First-principles data

## CaZr(SO4)3 [R3c, rhombohedral], Zr-on-Ca antisite defect (ZrCa)
r²SCAN with HSE06 band edges results
remark: further charges may be stable
number of unpaired electrons in the +2 charge state: 0.00
number of unpaired electrons in the +1 charge state: 1

## Sc4IrCu2Al(01-12) surface [R-3m, rhombohedral], outermost layer Cu, subsurface Sc
DFT-r2SCAN results
direction-averaged surface stress (tensile positive): 2.2 N/m

## hcp Dy(10-11) surface [P63/mmc, hexagonal], outermost layer Dy, subsurface Dy
DFT-r2SCAN results
vacuum work function: 3.14 eV
experimental value: Dy (A3 (hcp), P63/mmc): work function = 3.09 eV (thermionic)

## Mg2ZnO3 [P-3m1, trigonal], Mg self-interstitial (Mg_{i})
r²SCAN with HSE06 band edges results
remark: further charges may be stable
number of unpaired electrons in the +2 charge state: 0.00
number of unpaired electrons in the +1 charge state: 1